According to HSE06, orthorhombic Mg2CdZn2Se5 [No. 44] has a formation energy from the elements of -1.06 eV atom⁻¹.